## WIr2O7 (space group P-1)
r²SCAN+rVV10 results
remark: the magnetic order is undecided
magnetic moment: 0.1 μB/atom

## V3Ti3ScMgN8 (space group R-3m)
DFT-r2SCAN results
magnetic moment: 0.0 μB/atom

## HgCeRbO3 (space group C2/m)
DFT-r2SCAN results
magnetic moment: 0.0 μB/atom

## NiSi2O5 (space group P-1)
r²SCAN+U results
magnetic moment: 0.0 μB/atom

## GaAl3O6 (space group P321)
r²SCAN+U results
magnetic moment: 0.0 μB/atom

## VCaHSiO4 (space group C2/c)
r²SCAN+U results
magnetic moment: 0.0 μB/atom

## Al2Ag3La3 (space group P-62m)
DFT-r2SCAN results
magnetic moment: 0.2 μB/atom

## Ru7La3 (space group P21/m)
DFT-r2SCAN results
magnetic moment: 0.0 μB/atom

## V2O5 (space group P21/c)
DFT-r2SCAN results
magnetic moment: 0.0 μB/atom

## BaSr5As3 (space group P1)
DFT-r2SCAN results
remark: the magnetic order is undecided
magnetic moment: 0.1 μB/atom

## PtZnO2 (space group Pc)
DFT-r2SCAN results
magnetic moment: 0.0 μB/atom

## FeBF5 (space group C2/c)
r²SCAN+U results
magnetic moment: 0.0 μB/atom

## V2TiO4 (space group Fd-3m)
r²SCAN+U results
magnetic moment: 0.0 μB/atom

## Cu3BiO4 (space group P21/c)
r²SCAN+rVV10 results
magnetic moment: 0.0 μB/atom

## Ti8Fe2O19 (space group C2/m)
r²SCAN+U results
magnetic moment: 0.0 μB/atom

## Fe3MnB3 (space group Pnma)
DFT-r2SCAN results
magnetic moment: 1.2 μB/atom

## Zr5CaC3 (space group P3m1)
DFT-r2SCAN results
remark: the magnetic order is undecided
magnetic moment: 0.0 μB/atom

## Mn2Li6O5F3 (space group C2/m)
r²SCAN+U results
remark: the magnetic order is undecided
magnetic moment: 0.1 μB/atom

## MnSi2B2O8 (space group P-3c1)
r²SCAN+U results
remark: the magnetic order is undecided
magnetic moment: 0.4 μB/atom

## Ga2CdO2 (space group C2/m)
DFT-r2SCAN results
magnetic moment: 0.0 μB/atom

## In2Pt5Ba (space group Pna21)
DFT-r2SCAN results
magnetic moment: 0.0 μB/atom

## LuRbGeTeO7 (space group Ima2)
DFT-PBEsol results
magnetic moment: 0.0 μB/atom

## CrFeTe5 (space group P21/c)
r²SCAN+rVV10 results
magnetic moment: 0.0 μB/atom

## InZnSbTe (space group P3m1)
DFT-r2SCAN results
magnetic moment: 0.0 μB/atom